Crystal, Symmetry, System, Theory, Remark, Common logarithm of the equilibrium Ar-to-host atom ratio in solid solution at 100 °C, Common logarithm of the equilibrium Ar-to-host atom ratio in solid solution at 400 °C, Common logarithm of the equilibrium Ar-to-host atom ratio in solid solution at 800 °C
TiC, Fm-3m, "Ar in an interstitial position (Ar_i), kick-out configuration with Ar on the C site, P_Ar = 1 bar, in the absence of compound formation", r2SCAN+rVV10 on rescaled r2SCAN geometries, "not checked against measurements; the lowest interstitial has a host atom off its site, which may take a high barrier to reach", -132.7, -76.2, -49.9
Co, Fm-3m, "Ar in an interstitial position (Ar_i), ferromagnetic, 1 bar Ar, assuming no compound formation", PBEsol on rescaled RPBE geometries, "not checked against measurements; the small cell strains the interstitial, raising its energy", -151.7, -87.2, -57.0